1. TaC [P63mc], neutral Ta vacancy (site 2 of 2), 32-atom cell: r²SCAN avg. 1NN radial relaxation around the defect (+ outward, − inward) 0.222 Å, maximum change in position of a host atom 0.610 Å
2. Cd2HgS3 [P3m1], neutral missing sulfur atom (V(S)) (site 6 of 6), 36 atoms/cell: PBEsol avg. 1NN radial relaxation around the defect (+ outward, − inward) -0.419 Å, maximum change in position of a host atom 0.705 Å
3. TaW2N3 [P31c], neutral missing tantalum atom (V(Ta)), 36 atoms/cell: PBE avg. 1NN radial relaxation around the defect (+ outward, − inward) 0.049 Å, maximum change in position of a host atom 0.122 Å
4. orthorhombic platinum silicide, neutral antisite silicon on the platinum sublattice (Si(Pt)), 32 atoms/cell: PBEsol avg. 1NN radial relaxation around the defect (+ outward, − inward) 0.016 Å, maximum change in position of a host atom 0.206 Å
5. α-Si3N4 [P31c], neutral N vacancy (site 2 of 4), 28-atom cell: PBE avg. 1NN radial relaxation around the defect (+ outward, − inward) -0.066 Å, maximum change in position of a host atom 0.073 Å
6. hR3-calcium disilicide, neutral missing silicon atom (V(Si)), 48 atoms/cell: r²SCAN avg. 1NN radial relaxation around the defect (+ outward, − inward) 0.011 Å, maximum change in position of a host atom 0.142 Å
7. Ba2As2Se5 [P21], neutral missing arsenic atom (V(As)) (site 1 of 4), 36 atoms/cell: PBE avg. 1NN radial relaxation around the defect (+ outward, − inward) 0.307 Å, maximum change in position of a host atom 1.130 Å
8. cobalt aluminide [P4/mmm], neutral missing aluminum atom (V(Al)), (001)-oriented, in-plane biaxial strain of -0.5%, supercell size 32 atoms: PBE avg. 1NN radial relaxation around the defect (+ outward, − inward) -0.009 Å, maximum change in position of a host atom 0.042 Å
9. PbTiO3 [P4mm], neutral O vacancy (next to 2 Ti), 30-atom cell: LDA avg. 1NN radial relaxation around the defect (+ outward, − inward) 0.117 Å, maximum change in position of a host atom 0.134 Å
10. SnPt3SSe7 [Pm], neutral missing platinum atom (V(Pt)) (next to 2 S and 4 Se), 24 atoms/cell: PBE+D3(BJ) avg. 1NN radial relaxation around the defect (+ outward, − inward) -0.019 Å, maximum change in position of a host atom 0.530 Å
11. SnSi5 [P3m1], neutral missing silicon atom (V(Si)) (site 1 of 5), 24 atoms/cell: PBEsol avg. 1NN radial relaxation around the defect (+ outward, − inward) -0.363 Å, maximum change in position of a host atom 0.883 Å
12. Al4P3As [Cm], neutral missing phosphorus atom (V(P)) (site 3 of 3), 32 atoms/cell: PBEsol avg. 1NN radial relaxation around the defect (+ outward, − inward) -0.177 Å, maximum change in position of a host atom 0.623 Å
13. MoB2 [P63/mmc], neutral B vacancy (site 3 of 3), 48-atom cell: r²SCAN avg. 1NN radial relaxation around the defect (+ outward, − inward) -0.068 Å, maximum change in position of a host atom 0.068 Å
14. Hf3ZrTi2N6 [P-1], neutral missing titanium atom (V(Ti)), 24 atoms/cell: r²SCAN avg. 1NN radial relaxation around the defect (+ outward, − inward) 0.104 Å, maximum change in position of a host atom 0.118 Å
15. MoNbS2Se2 [P3m1], neutral missing molybdenum atom (V(Mo)), 24 atoms/cell: PBE+D3(BJ) avg. 1NN radial relaxation around the defect (+ outward, − inward) 0.028 Å, maximum change in position of a host atom 0.441 Å
16. cubic perovskite rubidium magnesium fluoride, neutral missing rubidium atom (V(Rb)), 40 atoms/cell: r²SCAN avg. 1NN radial relaxation around the defect (+ outward, − inward) 0.040 Å, maximum change in position of a host atom 0.050 Å
17. Cd3HgSTe3 [P3m1], neutral antisite sulfur on the mercury sublattice (S(Hg)), 32 atoms/cell: PBEsol avg. 1NN radial relaxation around the defect (+ outward, − inward) -0.018 Å, maximum change in position of a host atom 0.271 Å
18. In2Al2P3As [P1], neutral As vacancy, under +0.5% of biaxial strain in the (001) plane (on the ordered crystal's own axes), 32-atom cell: PBEsol avg. 1NN radial relaxation around the defect (+ outward, − inward) -0.219 Å, maximum change in position of a host atom 0.675 Å
19. Ta2NbN3 [R32], neutral missing nitrogen atom (V(N)), 24 atoms/cell: r²SCAN avg. 1NN radial relaxation around the defect (+ outward, − inward) 0.012 Å, maximum change in position of a host atom 0.023 Å
20. TiGeSb [P4/nmm], neutral missing antimony atom (V(Sb)), 24 atoms/cell: PBEsol avg. 1NN radial relaxation around the defect (+ outward, − inward) 0.004 Å, maximum change in position of a host atom 0.062 Å
21. SrCd2PSb [P3m1], neutral Sb-on-Cd antisite (4-fold site), 30-atom cell: PBEsol avg. 1NN radial relaxation around the defect (+ outward, − inward) 0.164 Å, maximum change in position of a host atom 0.169 Å
22. W2C [Pbcn], neutral C vacancy, 24-atom cell: PBEsol avg. 1NN radial relaxation around the defect (+ outward, − inward) -0.054 Å, maximum change in position of a host atom 0.062 Å
23. SrCaSi [Pnma], neutral missing silicon atom (V(Si)), 24 atoms/cell: r²SCAN avg. 1NN radial relaxation around the defect (+ outward, − inward) 0.056 Å, maximum change in position of a host atom 0.164 Å
24. CsCl-type MnHg, neutral missing mercury atom (V(Hg)), 32 atoms/cell: PBE avg. 1NN radial relaxation around the defect (+ outward, − inward) -0.088 Å, maximum change in position of a host atom 0.089 Å
25. GST124 [R3m], neutral missing antimony atom (V(Sb)) (site 2 of 2), 28 atoms/cell: rev-vdW-DF2 avg. 1NN radial relaxation around the defect (+ outward, − inward) -0.056 Å, maximum change in position of a host atom 0.400 Å
26. Sn3Ge3Si4 [Cm], neutral antisite silicon on the germanium sublattice (Si(Ge)) (next to 1 Ge and 3 Si), 30 atoms/cell: PBEsol avg. 1NN radial relaxation around the defect (+ outward, − inward) -0.043 Å, maximum change in position of a host atom 0.046 Å
27. ScInAlN3 [P3m1], neutral missing nitrogen atom (V(N)) (next to 3 Al and 3 Sc), 24 atoms/cell: PBEsol avg. 1NN radial relaxation around the defect (+ outward, − inward) 0.053 Å, maximum change in position of a host atom 0.077 Å
28. Si4GeC3 [P-43m], neutral Ge-on-Si antisite, 32-atom cell: PBE avg. 1NN radial relaxation around the defect (+ outward, − inward) 0.082 Å, maximum change in position of a host atom 0.090 Å
29. Mg2ZnO3 [C2/m], neutral missing oxygen atom (V(O)) (site 1 of 2), 36 atoms/cell: PBE avg. 1NN radial relaxation around the defect (+ outward, − inward) -0.047 Å, maximum change in position of a host atom 0.423 Å
30. WMoSe3Te [P3m1], neutral missing molybdenum atom (V(Mo)) (next to 3 Se and 3 Te), 36 atoms/cell: PBE+D3(BJ) avg. 1NN radial relaxation around the defect (+ outward, − inward) -0.070 Å, maximum change in position of a host atom 0.173 Å
31. TaNbO5 [P21/m], neutral missing tantalum atom (V(Ta)), 28 atoms/cell: PBE avg. 1NN radial relaxation around the defect (+ outward, − inward) 0.213 Å, maximum change in position of a host atom 0.876 Å
32. Al5P3Sb2 [R3m], neutral Al-on-Sb antisite (site 2 of 2), 40-atom cell: PBE avg. 1NN radial relaxation around the defect (+ outward, − inward) -0.076 Å, maximum change in position of a host atom 0.144 Å